Simulation summary

Within r2SCAN, triclinic Ca7CoNb8F48 (calcium cobalt niobium fluoride) (P-1, no. 2) is found to have a bulk modulus of 6 GPa.
LiCoSn4 (I4/mcm) was studied in r2SCAN+rVV10, where its bulk modulus equals 66 GPa.
Within r2SCAN+D4, beta-vanadium(V) oxide is found to have a bulk modulus of 59 GPa. When V2O5 (Pmmn) is measured, the bulk modulus is 50 GPa.
Within r2SCAN+U, Li2V2Si2O9 (Pbcn) is found to have a bulk modulus of 107 GPa.
Within r2SCAN, orthorhombic La4Ni3Au intermetallic (Pmm2, no. 25) is found to have a bulk modulus of 62 GPa.
tetragonal Pt2NiSn intermetallic (I4/mmm, no. 139) was studied in LDA, where its bulk modulus equals 233 GPa.
orthorhombic La3Pd2Al9 intermetallic (Imm2, no. 44) was studied in r2SCAN, where its bulk modulus equals 77 GPa.
Within r2SCAN, triclinic In28Ga3SbO48 (P-1, no. 2) is found to have a bulk modulus of 169 GPa.
Within r2SCAN, tetragonal Eu2IrH4 (europium iridium hydride) (I4/mmm, no. 139) is found to have a bulk modulus of 51 GPa.
Within r2SCAN+rVV10, Ga4Te5S (Pmm2) is found to have a bulk modulus of 30 GPa.
KBrF4 (I4/mcm) was studied in r2SCAN+U, where its bulk modulus equals 24 GPa.
tetragonal V5SiC2 (I4/mcm, no. 140) was studied in PBEsol, where its bulk modulus equals 259 GPa.
trigonal K4Hf5O12 (potassium hafnium oxide) (P-3m1, no. 164) was studied in r2SCAN+rVV10, where its bulk modulus equals 150 GPa.
Within r2SCAN+rVV10, trigonal Hf3TaAl2C2 (hafnium tantalum aluminum carbide) (P3m1, no. 156) is found to have a bulk modulus of 162 GPa.
ZrTi2Ni9 (R-3m) was studied in r2SCAN, where its bulk modulus equals 204 GPa.
Within r2SCAN, La(HCO2)3 (R3m) is found to have a bulk modulus of 76 GPa.